With r2SCAN meta-GGA, we obtain for a neutral Ir vacancy (V(Ir)) (site 3 of 3) in Ir5Ca2B4 (Fmmm, orthorhombic) (44-atom cell, from the pure elements) an E_form of 3.2 eV.